According to DFT-PBEsol, ordered Pt5Sn0.5Ge0.5 (space group P-1) has a formation energy per atom of -0.2 eV/atom. According to DFT-PBEsol, ordered MnAl0.5In1.5 (space group Fmmm) has a formation energy per atom of 0.1 eV/atom. At the rVV10 level, LiYBr4 (space group C2/m) shows a formation energy per atom of -2.0 eV/atom. According to AM05, ordered Hf0.5Zr0.5Pt2Ni (space group I4/mmm) has a formation energy per atom of -0.9 eV/atom. At the MACE-MPA-0+D3(BJ) (machine-learned potential) level, Ca6SeS4 (space group C2/m) shows a formation energy per atom of -2.0 eV/atom. At the MACE-MPA-0 (machine-learned potential) level, Mg4Zn2S3Se3 (space group P3m1) shows a formation energy per atom of -1.1 eV/atom. At the DFT-PBEsol level, ordered Ga0.5In0.5SbTe3 (space group Imm2) shows a formation energy per atom of -0.1 eV/atom. According to DFT-r2SCAN, Ag2CoBr4 (space group I-42m) has a formation energy per atom of -0.6 eV/atom. According to RPA@r²SCAN, ZrPtAl (space group P-62m) (remark: doubtful: it includes the strain energy of another functional's geometry) has a formation energy per atom of -1.1 eV/atom. At the r²SCAN+D3(BJ)-ATM level, BaLa2O4 (space group Fd-3m) shows a formation energy per atom of -3.4 eV/atom. According to rVV10, SnPt2S6 (space group C2/m) has a formation energy per atom of -0.5 eV/atom. At the DFT-HSE06 level, SrPdIn (space group C2/m) shows a formation energy per atom of -0.7 eV/atom. At the DFT-HSE06 level, Y3CuSnS7 (space group P6_3) shows a formation energy per atom of -1.6 eV/atom. According to PET-OMAD-S (machine-learned potential), Nb2W5 (space group R-3m) has a formation energy per atom of 0.0 eV/atom. At the DFT-r2SCAN level, Ba2P2O7 (barium diphosphate) (space group C2/m) shows a formation energy per atom of -2.9 eV/atom. According to DFT (LDA), YRhTe (space group F-43m) has a formation energy per atom of -1.2 eV/atom. According to DFT-r2SCAN, SrCa2As2P (space group Amm2) has a formation energy per atom of -1.3 eV/atom. At the DFT-PBEsol level, PdCuSbO (space group P4/nmm) shows a formation energy per atom of -0.3 eV/atom. At the DFT (LDA) level, HfNbVN3 (space group P312) (remark: doubtful: it includes the strain energy of another functional's geometry) shows a formation energy per atom of -1.7 eV/atom. According to optB88-vdW, ordered WS0.5Te0.5Se (space group Cm) has a formation energy per atom of -0.5 eV/atom. At the DFT-PBEsol level, TaV2W3 (space group Amm2) shows a formation energy per atom of -0.1 eV/atom. At the DFT-PBEsol level, Sr9P5N (space group Cm) shows a formation energy per atom of -1.0 eV/atom. At the vdW-DF-cx level, PbGe2Si5 (space group P3m1) shows a formation energy per atom of 0.2 eV/atom. At the PET-OMat-S+D3(BJ) (machine-learned potential) level, Bi2P2Te4IBr3 (space group Cm) shows a formation energy per atom of -0.3 eV/atom.